formula; space group; case; method; remark; lowest plasmon energy for the electric field along the most conductive direction or averaged over directions [eV]
Sr2AlSi2; I4/mmm; wavelength: 555, thickness: 10; PBEsol, for the best-conducting or the mean polarisation; -; 10.63
La4H9; P4/mmm; wavelength: 633, thickness: 10; r2SCAN+rVV10, for the best-conducting or the mean polarisation; -; 1.15
Tl2CdInTe5; Imm2; -; r2SCAN+rVV10, for the best-conducting or the mean polarisation; above a zero of ε1 at 1.66 eV that is too damped to count; 12.75
Y3Mg3Pt4Au2; P-3m1; -; r2SCAN, for the best-conducting or the mean polarisation; above a zero of ε1 at 3.08 eV that is too damped to count; 12.46
SrBi3; Pm-3m; -; r2SCAN, for the best-conducting or the mean polarisation; -; 12.43
Sc2TiPt3; P-3m1; wavelength: 633, thickness: 10; PBEsol, for the best-conducting or the mean polarisation; above a zero of ε1 at 2.42 eV that is too damped to count; 12.30
Sr5Au4Te3; P-3m1; -; r2SCAN+rVV10, for the best-conducting or the mean polarisation; -; 1.22
Nb2Se; P4/nmm; -; r2SCAN+rVV10, for the best-conducting or the mean polarisation; -; 21.50
Li7Cu4Si4; P-43m; -; r2SCAN, for the best-conducting or the mean polarisation; -; 2.69
ThB2C; R-3m; -; r2SCAN+rVV10, for the best-conducting or the mean polarisation; -; 16.99
Mg8SiTe; P4mm; -; r2SCAN, for the best-conducting or the mean polarisation; -; 13.20
CaCd3; Pm-3m; -; r2SCAN, for the best-conducting or the mean polarisation; -; 8.38
Y2Os3Be; R-3m; wavelength: 450, thickness: 10; PBEsol, for the best-conducting or the mean polarisation; -; 16.74
Sr2GeSiC6; P-6m2; -; r2SCAN, for the best-conducting or the mean polarisation; -; 8.26
SrAu2Ga2; P4/nmm; -; r2SCAN, for the best-conducting or the mean polarisation; -; 11.73
Ca3Ni7B2; R-3m; -; r2SCAN, for the best-conducting or the mean polarisation; above a zero of ε1 at 0.64 eV that is too damped to count; 9.55
SrCu2O3; Pmmm; -; r2SCAN, for the best-conducting or the mean polarisation; -; 2.88
Mg4AlB; P6/mmm; wavelength: 250, thickness: 10; PBE, for the best-conducting or the mean polarisation; -; 12.07
Na2Hg3PbBi4; P4/mmm; wavelength: 633, thickness: 10; PBEsol, for the best-conducting or the mean polarisation; -; 10.91
BaRhSi; Pnma; -; r2SCAN, for the best-conducting or the mean polarisation; -; 10.81
Pd2TeSe6; R-3; wavelength: 633, thickness: 10; r2SCAN, for the best-conducting or the mean polarisation; above a zero of ε1 at 6.28 eV that is too damped to count; 21.43
NbPt2; Immm; -; r2SCAN, for the best-conducting or the mean polarisation; -; 12.64
NbC; P63/mmc; -; r2SCAN, for the best-conducting or the mean polarisation; above a zero of ε1 at 0.68 eV that is too damped to count; 23.88
CaMg6ZrB4; P3m1; wavelength: 800, thickness: 10; PBEsol, for the best-conducting or the mean polarisation; -; 6.37